With LAK, we obtain for Mg2BeP2 (P-4m2) a density of 2.51 g/cm³ and an energy above competing phases of 151 meV/atom. Calculations on intermetallic LiMnBi (P4/nmm) with DFT (r2SCAN) yield a calculated band gap of 0.56 eV.